Simulation summary

Q: What does transition-state theory on optB88-vdW//r²SCAN+rVV10 give for the reaction O-H* + BuCN → O-(BuCN·H)* (BuCN = pentanenitrile) on amorphous HfO2 with 6.7×10¹⁴ OH/cm² (1.19 nm² cell, gas at 10 Pa) (remark: r2SCAN+rVV10 missed its lab check on sticking probabilities; one patch of a glass that a learned potential made; the product can fall back, so it assumes a further step that takes 1 s)?
A: The common logarithm of the net per-site reaction rate in s⁻¹ at 150 °C, competition from other reactions ignored is -6.0, the common logarithm of the net per-site reaction rate in s⁻¹ at 250 °C, competition from other reactions ignored is -5.8, the common logarithm of the net per-site reaction rate in s⁻¹ at 350 °C, competition from other reactions ignored is -7.3 and the common logarithm of the net per-site reaction rate in s⁻¹ at 450 °C, competition from other reactions ignored is -8.5.

Q: What does r²SCAN + T-matrix and Boltzmann transport give for P on In's site in zinc-blende InAs (F-43m) (charge +2, no free-carrier scattering, 1e20 defects/cm³) (remark: this method missed its lab check on dopants that give free carriers; the defect's scattering is probably a little low; the host's gap nearly or wholly closes in this functional)?
A: The phonon thermal conductivity degradation (T = 300 K) is 33 % and the defect-induced thermal resistivity at 300 K is 20 m K/kW.

Q: What does HSE06 ΔSCF on r²SCAN+rVV10 geometries give for a C atom (bonded to 3 C and Ru; one of 2 alike) of intact adsorbed Ru(EtCp)2 on clean (-111)-oriented monoclinic ZrO2 surface (coverage 0.75 per nm²) (remark: its lab check passed, but had no case like this)?
A: The carbon 1s ionisation energy referred to the adsorbate-free surface's vacuum level after calibration against a single measured line is 290.21 eV.

Task: estimate the r²SCAN ΔSCF on r²SCAN+rVV10 geometries result for an Al atom (in C4H13AlN; bonded to 2 H and N, and to 3 Cu of the surface) of reacted AlH3(NEtMe2) (split into C4H13AlN (on Cu) and H (on Cu)) on bare (111)-oriented copper surface (coverage 1.14 per nm²) (remark: not checked against measurements; other products may be lower).
Answer: core-level Al 2p3/2 binding-energy shift (relative to Al bonded to 3 H and N in gaseous AlH3(NEtMe2), after adding the adsorbate-free surface's work function) -0.56 eV, initial-state part of the Al 2p3/2 shift (relative to Al bonded to 3 H and N in gaseous AlH3(NEtMe2), after adding the adsorbate-free surface's work function) 2.52 eV and final-state (screening) part of the Al 2p3/2 shift (relative to Al bonded to 3 H and N in gaseous AlH3(NEtMe2), after adding the adsorbate-free surface's work function) -3.08 eV